Task: estimate the DFT (r2SCAN) result for Zn6AuMg2 [C2/m, #12].
Answer: ρλ figure of merit along the worst transport axis 15.8 ×10⁻¹⁶ Ω m²

Task: estimate the DFT (r2SCAN) result for Ga6Pt5Ca3 [Pmmn, #59].
Answer: ρλ figure of merit along the worst transport axis 39.3 ×10⁻¹⁶ Ω m²

Q: What does DFT (r2SCAN) give for InPd14Hf [P4/mmm, #123]?
A: The ρλ figure of merit along the worst transport axis is 13.5 ×10⁻¹⁶ Ω m².

Q: What does DFT (r2SCAN) give for CoCr3Ti2 [R-3m, #166]?
A: The ρλ figure of merit along the worst transport axis is 13.6 ×10⁻¹⁶ Ω m² and the degree of transport spin polarisation is 23 %.

Task: estimate the DFT (r2SCAN) result for Zr2MgSc9 [P4/mmm, #123].
Answer: ρλ figure of merit along the worst transport axis 32.7 ×10⁻¹⁶ Ω m² and degree of transport spin polarisation -2 %

Task: estimate the DFT (r2SCAN) result for Fe8TiZr3 [R3m, #160].
Answer: ρλ figure of merit along the worst transport axis 16.3 ×10⁻¹⁶ Ω m² and degree of transport spin polarisation 4 %

Task: estimate the DFT (r2SCAN) result for ZrSiSb [P4/nmm].
Answer: ρλ figure of merit along the worst transport axis 50.5 ×10⁻¹⁶ Ω m²

Task: estimate the DFT (r2SCAN) result for Mo2Ti4Si3C3 [C2/c, #15].
Answer: ρλ figure of merit along the worst transport axis 24.6 ×10⁻¹⁶ Ω m²

Q: What does DFT (r2SCAN) give for RuMgSi [Fmmm, #69]?
A: The ρλ figure of merit along the worst transport axis is 162 ×10⁻¹⁶ Ω m².

Task: estimate the DFT (r2SCAN) result for Ga6Ag8Mg [R-3, #148].
Answer: ρλ figure of merit along the worst transport axis 15.4 ×10⁻¹⁶ Ω m²

Q: What does DFT (r2SCAN) give for GaCo9V2 [P4/mmm, #123]?
A: The ρλ figure of merit along the worst transport axis is 40.3 ×10⁻¹⁶ Ω m² and the degree of transport spin polarisation is -38 %.

Q: What does DFT (r2SCAN) give for Al2AuMo [P4/mmm, #123]?
A: The ρλ figure of merit along the worst transport axis is 19.2 ×10⁻¹⁶ Ω m².